Simulation summary

PET-OMAD-S (machine-learned potential) run on ordered Ga₀.₅Al₀.₅N [C2/m, no. 12] finished: formation energy per atom = -0.77 eV/atom
r2SCAN meta-GGA run on ordered Hg₀.₈Mg₀.₂Se₀.₈Te₀.₂ [Imm2, no. 44] finished: formation energy per atom = -0.43 eV/atom